Simulation summary

compound & symmetry & method & remark & hole mass (harmonic mean over directions) [m_e] \\
\hline
Ti$_{4}$Co$_{3}$IrAs$_{4}$ & P$\bar{4}$3m & r²SCAN+rVV10 & doubtful & 0.609 \\